Formula	Symmetry	System	Theory	Remark	Specific surface energy [J/m^2]
Be(OH)2	P212121	(011) surface	DFT (r2SCAN)	-	0.63
(113) tetragonal Mo7Tc surface	P4/mmm, #123	-	DFT (r2SCAN)	-	3.17
(001) layered lithium trititanate surface	-	-	DFT (r2SCAN)	-	0.67
(111) orthorhombic palladium monogermanide surface	-	-	DFT (r2SCAN)	-	1.12
(010) monoclinic Ga5P3Se3 surface	Cc, #9	-	r2SCAN+rVV10	-	0.50
tetragonal LaOF	P4/nmm	(103) surface	DFT (r2SCAN)	-	0.82
(0001) rhombohedral HgGa2Se2 surface	R-3m, #166	-	r2SCAN+rVV10	-	0.16
(301) cubic Sr3Nb4O12 surface	Im-3, #204	-	DFT (r2SCAN)	-	1.35
(100) monoclinic Y2Al2Ge3 surface	C2/m, #12	-	DFT (r2SCAN)	-	0.87
(11-1) monoclinic Zr5N2 surface	C2/c, #15	-	DFT (r2SCAN)	-	2.02
(110) orthorhombic Hf2NbSn surface	Cmcm, #63	-	DFT (r2SCAN)	-	1.53
Sr6Nb7O21	R-3	(40-41) surface	DFT (r2SCAN)	-	1.36
(211) cubic tristrontium dinitride surface	Ia-3, #206	-	r2SCAN+rVV10	may be polar	0.81
Cs2HfO3	Cmcm	(311) surface	DFT (r2SCAN)	-	0.48
(001) triclinic Ni7PdSi8 surface	P-1, #2	spin-paired calculation	DFT (r2SCAN)	-	1.82
CsAs2Te4	P1	(100) surface	r2SCAN+rVV10	-	0.21
Sr3CaIrO6	R-3c	(21-31) surface	DFT (r2SCAN)	may be polar	1.24
(130) orthorhombic Ta3AlC surface	Cmcm, #63	-	DFT (r2SCAN)	-	2.33
(012) orthorhombic ordered Bi2Se1.5S1.5 surface	Pmc21, #26	-	r2SCAN+rVV10	-	0.40
(10-10) hexagonal SrPd6Sn4 surface	P-6m2, #187	-	r2SCAN+rVV10	perhaps lowered by a distortion	1.25
(310) tetragonal Nb3Ga2 surface	P4/mbm, #127	-	DFT (r2SCAN)	-	2.40
(130) orthorhombic Zr4AlC2 surface	Cmcm, #63	-	DFT (r2SCAN)	-	1.78
Bi2In4O9	Pbam	(201) surface	DFT (r2SCAN)	-	0.81
(221) tetragonal Ca2Pd2Bi surface	P4/mbm, #127	-	DFT (r2SCAN)	-	0.75